First-principles data

* SnGeSeTe in R3m, (112̄0) slab, d_slab = 6.3 Å: HSEsol conduction band minimum below the vacuum level 4.19 eV
* fergusonite NbLaO₄, In_{Nb}, 1 out of 4: SCAN+rVV10 total spin moment ms of the cell 2 μ_B, largest single-site spin moment (m_max) 0.662 μ_B
* YLaMg₄ in F4̄3m, Ca_{Y}, 1 out of 8: r2SCAN meta-GGA unit cell dimension a 8.683 Å, mean distance between the dopant and its 16 nearest neighbours 3.667 Å, ΔV_atom/V_atom 0.492 %
* La₂Mg in P4/mmm, (110) slab, d_slab = 10.6 Å: SG4 near-Fermi-level density of states (DOS, window half-width ≈ 0.2 eV) 1.413 states/eV per atom